DFT results

Pt2TiGa (No. 139) by r²SCAN → mass density 14.1 g/cm3
YHf2F11 (Ibam) by r²SCAN → mass density 5.41 g/cm3